Calculated properties

Formula & Symmetry & System & Method & Remark & Defect formation energy of dissolved Pd, Ta-rich chemical potentials, bulk Pd reference [eV] & Defect formation energy of dissolved Pd, N-rich chemical potentials, bulk Pd reference [eV] \\
\hline
TaN (tantalum mononitride) & P$\bar{6}$m2 & Pd substitutional on N, rich limits set by the pure elements or spontaneous vacancies, ignoring other compounds & RPBE on r2SCAN geometries & not checked against measurements & 7.25 & 9.14 \\